Computed values

HSE06-D3(BJ)//r²SCAN+rVV10 predicts that the reaction O-H* + Hf(NO3)4 → O-Hf(NO3)3* + HNO3 at a full inhibitor layer of bis(dimethylamino)dimethylsilane (bound by SiMe2(NMe2)2 + H* → SiC4H12N* + C2H7N; 2.1 per nm²), less one molecule per cell, on amorphous SiO2 surface with an OH density of 4.1 nm⁻² (lateral cell area: 1.45 nm²) (remark: not checked against measurements; one patch of a glass that a learned potential made; the reference layer relaxed to a lower form; the slab has a lower form) has a TS energy relative to separated reactants of -0.49 eV, a reaction barrier from the adsorbed state of 0.32 eV, an increase in TS energy caused by the inhibitor, relative to the uninhibited surface, each at its best site of -0.14 eV, a reaction energy from the separated reactants to the adsorbed products of -0.50 eV and a reaction energy between isolated reactants and isolated products of -0.08 eV.